{"compound": "Mo₂SSe₃", "space_group": "P-6m2, hexagonal", "system": "under biaxial strain of -0.5% in the (0001) plane", "method": "SCAN", "CBM effective mass [mₑ]": 0.64}
{"compound": "Mg2Cd4ZnSe7", "space_group": "R3m", "system": "+2% uniaxial strain along [0001]", "method": "DFT (PBEsol)", "CBM effective mass [mₑ]": 0.09}
{"compound": "Al5P3Sb2", "space_group": "R3m", "method": "DFT (PBE)", "CBM effective mass [mₑ]": 0.36}
{"compound": "double perovskite La2CrFeO6", "space_group": "R-3", "method": "DFT (PBEsol)", "CBM effective mass [mₑ]": 1.32}
{"compound": "CrMg₂SeO₈", "space_group": "Amm2, orthorhombic", "system": "with the lattice vectors of Mg₂CrWO₈", "method": "DFT (PBE)", "remark": "doubtful", "CBM effective mass [mₑ]": 3.18}
{"compound": "Cd3Mg4O7", "space_group": "Imm2", "system": "-1% uniaxial strain along [010]", "method": "r2SCAN meta-GGA", "CBM effective mass [mₑ]": 0.28}
{"compound": "CdGe₂I₆", "space_group": "P-3m1, trigonal", "system": "under biaxial strain of +3% in the (0001) plane", "method": "GLLB-SC", "remark": "doubtful", "CBM effective mass [mₑ]": 0.35}
{"compound": "AlInYN₃", "space_group": "C2/m, monoclinic", "method": "r2SCAN meta-GGA", "CBM effective mass [mₑ]": 0.20}
{"compound": "wurtzite CdS", "method": "DFT (PBEsol)", "CBM effective mass [mₑ]": 0.12, "measured": "electron mass = 0.21 m_e (wurtzite, 300 K)"}
{"compound": "Ti₂LaNaO₆", "space_group": "I-42m, tetragonal", "system": "8 GPa", "method": "optB88-vdW", "remark": "doubtful", "CBM effective mass [mₑ]": 0.68}
{"compound": "GeTe", "system": "sheet", "method": "DFT-LDA", "CBM effective mass [mₑ]": 0.10}
{"compound": "Al₂Ga₂AsP₃", "space_group": "Fmm2, orthorhombic", "system": "+2% uniaxial strain parallel to [010]", "method": "rSCAN", "remark": "doubtful", "CBM effective mass [mₑ]": 0.19}
{"compound": "W4SSe6Te", "space_group": "Cm", "system": "-1.5% biaxial strain in the (100) plane", "method": "rev-vdW-DF2", "remark": "doubtful", "CBM effective mass [mₑ]": 0.45}
{"compound": "AlIn₂As₂Sb", "space_group": "Imm2, orthorhombic", "method": "r²SCAN+rVV10", "CBM effective mass [mₑ]": 0.05}
{"compound": "Sn₂Hf₂SeS₇", "space_group": "P1, triclinic", "system": "under biaxial strain of +1.5% in the (001) plane", "method": "DFT (PBEsol)", "remark": "doubtful: the gap is so narrow that the bands may be inverted", "CBM effective mass [mₑ]": 0.48}
{"compound": "HfGePbO₆", "space_group": "P2, monoclinic", "method": "DFT (PBEsol)", "CBM effective mass [mₑ]": 1.30}
{"compound": "Ga₃In₃Sc₂O₁₂", "space_group": "R3, rhombohedral", "method": "RPBE", "CBM effective mass [mₑ]": 0.29}
{"compound": "CdZnSn2O6", "space_group": "R3", "system": "-0.5% biaxial strain in the (0001) plane", "method": "DFT (PBE)", "CBM effective mass [mₑ]": 0.17}
{"compound": "RbLiTaNbO6", "space_group": "R3m", "method": "DFT (PBEsol)", "CBM effective mass [mₑ]": 0.72}
{"compound": "PbBa₃S₄", "space_group": "Pm-3m, cubic", "method": "DFT (PBEsol)", "CBM effective mass [mₑ]": 0.21}
{"compound": "PbO", "space_group": "Pmn2₁, orthorhombic", "system": "with the lattice vectors of SnO", "method": "DFT (PBE)", "CBM effective mass [mₑ]": 0.27}
{"compound": "alpha-AgSbS2", "space_group": "C2/c", "system": "+1.5% uniaxial strain along [001], other dimensions held", "method": "DFT (PBE)", "CBM effective mass [mₑ]": 0.63}
{"compound": "Al₂PAs", "space_group": "R3m, rhombohedral", "method": "r²SCAN+D3(BJ)", "CBM effective mass [mₑ]": 0.32}
{"compound": "WSe₃", "space_group": "P4/ncc, tetragonal", "system": "under biaxial strain of -1% in the (001) plane", "method": "GFN1-xTB (tight binding)", "CBM effective mass [mₑ]": 1.07}
{"compound": "zinc-blende AgBr", "system": "under biaxial strain of +1.5% in the (001) plane", "method": "PBEsol+D3(BJ)", "CBM effective mass [mₑ]": 0.16, "measured": "unstrained AgBr (Fm-3m): electron mass = 0.29 m_e (weighted average over directions)"}
{"compound": "Mo4SeTe7", "space_group": "Pm", "system": "-2.4% biaxial strain in the (001) plane, other dimensions held", "method": "SCAN", "remark": "doubtful", "CBM effective mass [mₑ]": 0.42}
{"compound": "gamma-Ge3N4", "space_group": "Fd-3m", "method": "DFT (PBEsol)", "CBM effective mass [mₑ]": 0.39}
{"compound": "InSc₃N₄", "space_group": "Cmmm, orthorhombic", "system": "-1% uniaxial strain parallel to [001]", "method": "DFT (PBE)", "CBM effective mass [mₑ]": 0.30}
{"compound": "Sb2S3", "system": "sheet, on the lattice of Sb2Se3", "method": "PBE+D3(BJ)", "CBM effective mass [mₑ]": 0.17}
{"compound": "SnHfPb₂O₆", "space_group": "P4/mmm, tetragonal", "system": "10 GPa", "method": "DFT (PBEsol)", "CBM effective mass [mₑ]": 0.26}
{"compound": "Ag2La2Si3O10", "space_group": "I4/mmm", "system": "on the lattice of Na2La2Si3O10", "method": "r2SCAN meta-GGA", "CBM effective mass [mₑ]": 0.61}
{"compound": "AlScN₂", "space_group": "Cm, monoclinic", "method": "DFT (PBEsol)", "CBM effective mass [mₑ]": 0.96}